First-principles data

Calculations on MgCd3SeTe3 [P3m1] with HSEsol yield an elastic constant C13 of 30.97 GPa, an elastic constant C33 of 73.95 GPa, an elastic constant C44 of 12.15 GPa, a Poisson's ratio (Hill average) of 0.354, a longitudinal speed of sound in a polycrystal of 3.466 km/s and a transverse speed of sound in a polycrystal of 1.649 km/s.

Calculations on ZrAl2Ga [I4/mmm] with DFT (PBEsol) yield an elastic constant C13 of 45.49 GPa, an elastic constant C33 of 212.4 GPa, an elastic constant C44 of 88.03 GPa, a Poisson's ratio (Hill average) of 0.197, a longitudinal speed of sound in a polycrystal of 6.546 km/s and a transverse speed of sound in a polycrystal of 4.019 km/s.

Calculations on Fe2CoPt2Ni [P4mm] with DFT (PBEsol) yield an elastic constant C13 of 174.4 GPa, an elastic constant C33 of 313.9 GPa, an elastic constant C44 of 135.4 GPa, a largest spin moment on one atom of 2.853 μB, a Poisson's ratio (Hill average) of 0.294 and a longitudinal speed of sound in a polycrystal of 5.245 km/s.

Calculations on BeCdGe2As4 [I-4] with DFT (r2SCAN) yield an elastic constant C13 of 49.52 GPa, an elastic constant C33 of 108.9 GPa, an elastic constant C44 of 53.13 GPa, a Poisson's ratio (Hill average) of 0.248, a longitudinal speed of sound in a polycrystal of 4.876 km/s and a transverse speed of sound in a polycrystal of 2.823 km/s.

With DFT (PBEsol), we obtain for CaAgZn2 [R3m] an elastic constant C13 of 23.68 GPa, an elastic constant C33 of 48.79 GPa, an elastic constant C44 of 17.45 GPa, a Drude plasma energy (mean over directions) of 6.566 eV, a Drude plasma energy (in the basal plane) of 7.244 eV and a Drude plasma energy (along c) of 4.937 eV.

Calculations on CdSnSe [P3m1] with DFT (PBEsol) yield an elastic constant C13 of 43.77 GPa, an elastic constant C33 of 77.62 GPa, an elastic constant C44 of 29.40 GPa, a Poisson's ratio (Hill average) of 0.326, a longitudinal speed of sound in a polycrystal of 3.275 km/s and a transverse speed of sound in a polycrystal of 1.665 km/s.

With rVV10, we obtain for ReVS3Te [P3m1] an elastic constant C13 of 11.09 GPa, an elastic constant C33 of 58.56 GPa, an elastic constant C44 of 9.44 GPa, a largest spin moment on one atom of 0.642 μB and a Poisson's ratio (Hill average) of 0.351.

With DFT (PBEsol), we obtain for Y2SnSe [R-3m] an elastic constant C13 of 55.91 GPa, an elastic constant C33 of 101.8 GPa, an elastic constant C44 of 60.51 GPa, a Drude plasma energy (mean over directions) of 2.732 eV, a Drude plasma energy (in the basal plane) of 2.979 eV and a Drude plasma energy (along c) of 2.154 eV.

With DFT (PBEsol), we obtain for RaMgPH [P3m1] an elastic constant C13 of 25.96 GPa, an elastic constant C33 of 44.13 GPa, an elastic constant C44 of 34.43 GPa, a Poisson's ratio (Hill average) of 0.241, a longitudinal speed of sound in a polycrystal of 3.846 km/s and a transverse speed of sound in a polycrystal of 2.248 km/s.

Calculations on Na4SrP2 [R-3m] with DFT (PBEsol) yield an elastic constant C13 of 15.54 GPa, an elastic constant C33 of 49.54 GPa, an elastic constant C44 of 17.61 GPa, a Poisson's ratio (Hill average) of 0.257, a longitudinal speed of sound in a polycrystal of 4.822 km/s and a transverse speed of sound in a polycrystal of 2.757 km/s.

With DFT (PBEsol), we obtain for Ba4N2BrI [R-3m] an elastic constant C13 of 28.20 GPa, an elastic constant C33 of 79.41 GPa, an elastic constant C44 of 21.52 GPa, a Poisson's ratio (Hill average) of 0.309, a longitudinal speed of sound in a polycrystal of 3.449 km/s and a transverse speed of sound in a polycrystal of 1.814 km/s.

With LDA+U, we obtain for KLiBeTe2 [P3m1] an elastic constant C13 of 16.52 GPa, an elastic constant C33 of 57.96 GPa, an elastic constant C44 of 19.02 GPa, a Poisson's ratio (Hill average) of 0.267, a longitudinal speed of sound in a polycrystal of 3.668 km/s and a transverse speed of sound in a polycrystal of 2.069 km/s.